LDA + Kubo-Greenwood on PBEsol geometries run on Ru (P63/mmc), randomly placed I atoms on Ru sites, 3.1 per 100 lattice sites, atoms at rest, averaged over directions finished: residual resistivity ρ_0 = 30.7 μΩ·cm, residual resistivity per unit defect concentration = 9.8 μΩ cm per % of sites
DFT-HSE06 run on hafnium dioxide (No. 29), Ta_Hf-Si_Hf associate, most stable geometry for each charge state (remark: not checked against measurements) finished: relaxation volume for q = -2, E_F at the VBM = 6.4 Å3, V_rel (q = -2, E_F = CBM) = 3.6 Å3
rev-vdW-DF2 run on OCCHCO adsorbed on Rh(100) finished: minimum bond length from adsorbed-species carbon to surface rhodium = 1.98 angstrom, minimum bond length from adsorbed-species oxygen to surface rhodium = 2.17 angstrom, longest O-C bond length in the adsorbate = 1.34 angstrom, longest C–C bond in the adsorbed species = 1.48 angstrom, C–H bond distance in the adsorbate = 1.10 angstrom
rev-vdW-DF2 run on α-cristobalite SiO2(101) with 4.9 single silanols per nm², band of the Si-O stretch of O bonded to Ir and Si (one mode per cell) at the reacting site after the step O-H* + Ir(MeCp)(chd) → O-Ir(chd)* + MeCpH (chd = 1,3-cyclohexadiene), 1.6 nm² cell (remark: the product may have lower forms) finished: average interatomic distance in the bonds that stretch = 1.634 angstrom
PBEsol on HSE06 geometries run on α-aluminium oxide (No. 167), La_Al-Ca_Al associate, charge 0, spin 1/2, about C1 symmetry, nucleus: O with 4 Al at 1.84 to 1.98 Å, 2.74 Å from the atom with the most spin finished: isotropic hyperfine interaction with the oxygen-17 nucleus = -2.49 MHz, axial component of the ¹⁷O hyperfine tensor, (A∥ − A_iso)/2 = -4.24 MHz, e²qQ/h for ¹⁷O = 2.07 MHz, local spin population from Voronoi analysis = 0.025 electrons
LAK with a full core hole on r2SCAN geometries run on amorphous indium gallium oxide with an atomic In:Ga ratio of 2:1, O atom (neighbours In at 2.04 Å (which has 5 O), In at 2.15 Å (6 O), In at 2.31 Å (6 O)), pristine, quenched model 3, 1 eV broadening, energies calibrated against the measured ZnO peak (remark: such values missed their lab check; a learned potential made the glass) finished: onset energy of the oxygen K-edge NEXAFS spectrum at the 0.25 Mb level = 530.85 eV, O K-edge absorption centroid position in the 528–548 eV window = 538.18 eV, 1st peak energy in O K-XANES (of 3 peaks) = 532.9 eV, hν at the 2nd of 3 O K-edge absorption maxima = 536.5 eV, energy of the 3rd of 3 peaks in the O K-edge XAS spectrum = 539.3 eV
optB86b-vdW run on SnSSe/HfSe₂ van der Waals bilayer sliding from AbC AbC to AbC BcA stacking, upper SnSSe layer with Se facing HfSe₂, S facing vacuum and Sn in between, site letters run upward, cations lowercase and anions uppercase, layers constrained to equal in-plane lattice constants (remark: not checked against measurements) finished: unit cell length a = 3.739 angstrom, change in the electrostatic potential jump, upper minus lower vacuum = -66.6 mV, switchable P_2D (half the absolute change in vertical dipole per area) = 0.295 pC/m
harmonic transition-state theory on optB88-vdW//rev-vdW-DF2 run on reaction Ir(cod)(Cp)* → Ir(Cp)* + cod* on Ir(211) precovered with 7.7 O per nm², 1.82 nm² cell, cod: 1,5-cyclooctadiene (remark: the same calculation in rev-vdW-DF2 missed its lab check on clean surfaces' barriers; any barrier to entering the layer is left out; may be too fast, as any rise to the separated fragments isn't counted) finished: log10(reaction probability per collision from the gas) at 300 °C, site blocking by the layer ignored = -0.1
PBEsol on HSE06 geometries run on hafnium zirconate (No. 7), Si_Hf-Al_Hf associate, polar orthorhombic phase, Hf and Zr in alternate (001) planes, charge 0, spin 1/2, about C1 symmetry, nucleus: Al with 6 O at 1.83 to 2.08 Å, part of the defect, 1.83 Å from the atom with the most spin (remark: a lower, rearranged state exists) finished: ²⁷Al nuclear quadrupole coupling constant (NQCC) = -7.96 MHz, local spin population from Voronoi analysis = -0.006 electrons
DFT-r2SCAN run on carborundum (No. 186), Cl_C at the Si core of the vacancy-type Frank partial, 4H polytype, b = 1/4[0001], line direction ⟨11-20⟩, fault plane (0001), lowest-energy core found, one defect every 12.3 Å along the line (remark: this method missed its lab check in Si) finished: dislocation binding energy for a Fermi level 0.57 eV above the valence band maximum, positive if attractive = 1.81 eV, dislocation binding energy for a Fermi level 1.74 eV above the valence band maximum, positive if attractive = 3.71 eV
HSE06 at r2SCAN's lattice run on m-zirconium oxide, Ca_Zr-C_O associate, defect charge +4, O site with CN = 3, C1 point symmetry finished: average C–O bond length over 3 bonds to the defect C = 1.274 angstrom
r2SCAN on r2SCAN+rVV10 geometries run on dimerized Ge(100) (2×1) fully covered by OH/H pairs, one per dimer, with the OH groups in line along one side of the row, reacted hexafluoroacetylacetone (enol) (turned into C5H3F6O3 (with OH from the slab, on Ge)), areal coverage of 0.78 per square nanometer (remark: other products may be lower) finished: E_vac(with adsorbate) − E_vac(without adsorbate) = 0.55 eV
RPBE on rescaled r2SCAN geometries run on Sc-Al compound ScAl (No. 221), freestanding nanowire (growth direction [110], diameter 1.01 nm), modeled as a periodic Al₁₀Sc₁₀ cell of 20 atoms (remark: not checked against measurements) finished: E − E_bulk per atom at 0 K = 0.659 eV/atom, effective surface energy γ_eff at 0 K (excess energy per nominal area) = 1.36 J m-2
LAK on r2SCAN geometries run on amorphous indium zinc oxide with an atomic In:Zn ratio of 1:3, O atom (bonded to 4 Zn; 2.80 Å from the defect) at interstitial H (charge +1; as a hydroxyl; nearest metals Zn at 2.3 Å, Zn at 2.5 Å, Zn at 2.5 Å, Zn at 2.5 Å and In at 2.6 Å) (remark: such values missed their lab check; a learned potential made the glass) finished: NQCC C_Q for ¹⁷O = 1.67 MHz
DFT (LDA) run on an antiparallel bilayer of GaSe-type InTe in AbbA AccA stacking, sites lettered from the bottom, anions in capitals (remark: not checked against measurements) finished: energy relative to AbbA BaaB stacking = 97.13 meV per unit cell, interlayer distance between facing atomic planes = 4.045 angstrom
DFT-r2SCAN run on amorphous oxide with a metal composition of In:Ga:Zn = 2:3:1, 18 O atoms (those within 4 Å of the defect) at an O vacancy with one H 2.9 Å away (charge -1; as H on metal; the missing O was bonded to 2 In and 2 Ga; the metals nearest to the vacant site are Zn at 0.9 Å, In at 2.2 Å, In at 2.4 Å, Ga at 2.6 Å and Zn at 3.4 Å) (remark: not checked against measurements; a learned potential made the glass; metals trap two of the electrons, and in HSE06 such forms are almost never as stable as charge +1; without the cell's charged background, about 0.2 eV higher per unit of positive charge) finished: mean initial-state chemical shift in O 1s binding energy with respect to the same sites in the defect-free host = 0.00 eV
HSE06 on r2SCAN geometries run on amorphous gallium zinc oxide with an atomic Ga:Zn ratio of 5:1, O atom (bonded to 3 Ga; 3.30 Å from the defect) at an O vacancy holding two H (charge +2; as one H on metal and a hydroxyl; the missing O was bonded to 3 Ga; nearest metals Ga at 1.8 Å, Ga at 1.8 Å, Ga at 2.5 Å, Ga at 3.3 Å and Ga at 3.4 Å) (remark: such values missed their lab check; a learned potential made the glass) finished: NQCC C_Q for ¹⁷O = 6.65 MHz
DFT-PBEsol run on MgO (Fm-3m), Sn migration by the interstitial mechanism, path: the lowest for long-range travel, charge +2 (remark: not checked against measurements) finished: ΔP_min, lowest principal value of the transition-state elastic dipole tensor less the orientational average of the ground-state one (P > 0 for expansion) = -5.6 eV, ΔP_2 (ΔP_1 ≤ ΔP_2 ≤ ΔP_3), principal values of the saddle-point elastic dipole minus the orientation-averaged ground-state dipole, positive = expansive = 5.0 eV, largest principal value of the saddle-point elastic dipole tensor relative to the orientationally averaged ground-state dipole tensor (positive for lattice expansion) = 15.6 eV
r2SCAN+rVV10 run on pristine AlN (101̄0) facet, C atom (in C2H6N; bonded to 3 H and N; C-N 1.43 Å) of reacted ZrCp(NMe2)3 (split into C9H17N2Zr (on Al and N) and C2H6N (on Al)), areal coverage of 0.59 per square nanometer (remark: other products may be lower) finished: smallest bond length d(C–H) = 1.10 angstrom, max. C-H bond distance = 1.15 angstrom, vertical distance above the highest heavy atom of the adsorbate-free surface = 2.2 angstrom
RPBE//rev-vdW-DF2 run on reaction 1/3 Ru3(CO)12(g) + 3/2 AlH(CH3)2(g) → RuAl(s) + 1/2 Al(CH3)3(g) + 4 CO(g) + 3/2 CH4(g) (remark: this method missed its lab check, putting depositions too far uphill) finished: electronic reaction energy ΔE_r = -0.19 eV, thermodynamic driving force as ΔG of reaction at 200 °C, each gas at 1 bar = -2.81 eV, thermodynamic driving force as ΔG of reaction at 300 °C, each gas at 1 bar = -3.33 eV, thermodynamic driving force as ΔG of reaction at 400 °C, each gas at 1 bar = -3.85 eV
r2SCAN + T-matrix and Boltzmann transport run on zinc-blende gallium(III) antimonide (No. 216), Hᵢ center, charge state -1, free-carrier scattering neglected, defect concentration 1 × 10²⁰ cm⁻³ (remark: this method missed its lab check on dopants that give free carriers; the defect's scattering is probably a little low) finished: lattice thermal conductivity at 300 K with defect scattering from force-constant changes only (defect mass neglected) = 18.1 W/m-K
DFT-HSE06 run on InGaZnO4 (P2/m), Au on Ga's site, Ga and Zn ordered in rows, charge -1, spin 1/2, about Cs symmetry, nucleus: O with 1 Au at 2.07 Å and 3 In at 2.17 to 2.21 Å, 2.07 Å from the atom with the most spin finished: smallest-magnitude principal value of the ¹⁷O hyperfine tensor = -28.6 MHz, ¹⁷O A-tensor eigenvalue of intermediate magnitude = -28.7 MHz, ¹⁷O A-tensor eigenvalue of largest magnitude = -66.8 MHz, core-polarisation term of the isotropic ¹⁷O HFCC = 10.1 MHz
PBEsol on r2SCAN geometries run on Ru-Al compound Ru₂Al₃ (No. 139), vacancy-mediated migration of Co, substituting for Al, as a complex with a vacant Al site (remark: the same calculation in r2SCAN missed its lab check; an upper bound) finished: Q at fixed vacancy concentration = 0.74 eV
r2SCAN ΔSCF on r2SCAN+rVV10 geometries run on clean (001) face of TiSi₂ in the C54 structure, C atom (bonded to 3 H and C; 2.7 Å above the adsorbate-free surface's top heavy atom) of intact adsorbed W(NtBu)2(NMe2)2, areal coverage of 0.64 per square nanometer (remark: not checked against measurements; the thin slab distorts; the surface is metastable, as it has a lower form; partly dissociated, with a bond stretched by over 18%; a bond of the surface opens) finished: core-level C 1s binding-energy shift (relative to C bonded to 3 H and C in gaseous W(NtBu)2(NMe2)2, after adding the adsorbate-free surface's work function) = -1.16 eV, initial-state part of the C 1s shift (relative to C bonded to 3 H and C in gaseous W(NtBu)2(NMe2)2, after adding the adsorbate-free surface's work function) = 0.98 eV, final-state (screening) part of the C 1s shift (relative to C bonded to 3 H and C in gaseous W(NtBu)2(NMe2)2, after adding the adsorbate-free surface's work function) = -2.14 eV